{"compound": "monoclinic zirconium oxide", "system": "Nb replacing Zr complexed with a vacant O site, defect charge +2, S = 1/2, O position (3 × Zr, d_avg = 2.09 Å), ~C1 point symmetry", "method": "HSE06 hybrid DFT", "net spin magnetization summed over all Nb sites [electrons]": 0.69, "net spin magnetization summed over all O sites [electrons]": 0.22, "net spin magnetization summed over all Zr sites [electrons]": 0.09}
{"compound": "SiO2 (amorphous, 4.1 surface F per nm²)", "system": "N atom (in C8H24MoN4; bonded to 2 C and Mo; one of 3 alike) of reacted Mo(NMe2)4 (inserted into a surface Si-O bond), surface coverage 0.69 nm⁻²", "method": "r2SCAN on r2SCAN+rVV10 geometries", "remark": "one small patch, and a learned potential made the glass; the surface is metastable, as it has a lower form; other products may be lower", "atoms-in-molecules (AIM) charge on N in the ground state [e]": -1.10, "final-state Bader charge of N, including the core-hole charge [e]": -1.15, "change in adsorbate Bader electron population from the ground state to the core-hole state (overestimates electron transfer)": 0.12, "difference between the highest and lowest initial-state N 1s shifts of like atoms [eV]": 0.32}